DFT results

indium sulfide InS (space group P63/mmc) by GLLB-SC => hole effective mass (harmonic mean over directions) 0.464 m0
Sr2Pb2Mg2P2BiSb (space group Cm) by HSE06 (remark: doubtful) => hole effective mass (harmonic mean over directions) 0.456 m0
lead indium tin oxide PbIn2SnO6 (space group R-3) by HSE06 (remark: doubtful) => hole effective mass (harmonic mean over directions) 1.476 m0
t-HfO2 by TASK (remark: doubtful) => hole effective mass (harmonic mean over directions) 1.245 m0
Rb2SeCl4Br2 (space group I4/mmm) by PBEsol => hole effective mass (harmonic mean over directions) 1.512 m0
Ga2Se2Te (space group I41md), +1.5% biaxial strain parallel to (001) by SOGGA => hole effective mass (harmonic mean over directions) 0.381 m0, energy relative to the unstrained structure 2.033 meV per atom, mean in-plane stress σ∥ (positive = tensile) 0.869 GPa
ZnPbS2O8 (space group P-3) by TASK => hole effective mass (harmonic mean over directions) 2.322 m0
zinc-blende BeS (space group F-43m) by LDA (VWN) => hole effective mass (harmonic mean over directions) 0.453 m0
magnesium zinc sulfide Mg4ZnS5 (space group R3m), under uniaxial strain of -1.5% in the [11-20] direction by LDA => hole effective mass (harmonic mean over directions) 0.636 m0
BaSrCa2Se8 (space group P422) by PBEsol+D3 => hole effective mass (harmonic mean over directions) 0.408 m0
delafossite GaCuO2 (space group R-3m), shear strain of +2.25% between the [1-100] and [0001] directions by r2SCAN (remark: doubtful) => hole effective mass (harmonic mean over directions) 2.008 m0
Ga2AlPAs2 (space group Imm2) by AK13 => hole effective mass (harmonic mean over directions) 0.284 m0
hexagonal Gd2O3 (space group P-3m1), +1.6% biaxial strain in the (11-20) plane, other dimensions held by r2SCAN => hole effective mass (harmonic mean over directions) 1.023 m0, maximum spin magnetic moment on a single atom 6.752 μ_B
TlHgN3O6 (space group R3) by HSE06 (remark: doubtful) => hole effective mass (harmonic mean over directions) 1.341 m0
zinc lutetium aluminum sulfide ZnLuAlS4 (space group I-4) by PBEsol (remark: doubtful) => hole effective mass (harmonic mean over directions) 1.160 m0
gallium aluminum phosphide Ga2AlP3 (space group Cm) by LDA => hole effective mass (harmonic mean over directions) 0.237 m0